Simulation summary

| Crystal | Case | Theory | Remark | Result |
|---|---|---|---|---|
| P63mc phase of ZnO incorporating 2.6×10²¹ La atoms per cm³ in place of 6.25% of its Zn atoms | without spin-orbit coupling, periodic arrangement of neutral dopant atoms, undoped bulk r2SCAN cell dimensions | r²SCAN | the same calculation in HSE06 missed its lab check | theoretical doping-induced change in the separation of the host-like conduction and valence band edges 0.022 eV |
| single Cu adatom on the Co(0001) surface whose outermost layer is one-quarter Pb | - | r2SCAN+rVV10 | this method missed its lab check on metal adatoms; the added element's arrangement is assumed | energy change on adsorbing an isolated atom on the surface (negative if bound) -3.135 eV |